First-principles data

At the DFT-r2SCAN level, the Σ7 (321)[-111] symmetric tilt grain boundary in fcc Al (pulled along its normal at 0 K with the lateral lattice held, 52-site bicrystal 4.9 Å across at its narrowest with boundaries 14 Å apart, 450 eV cutoff, strain counted from the clean bicrystal's length) shows a distance between the Al-Al neighbours that the load stretches most (at the highest stress) of 4.41 Å, a radius of the largest void, to the nearest nucleus (at the highest stress) of 2.4 Å and a largest lateral slip between neighbouring atoms (at the highest stress) of 0.7 Å.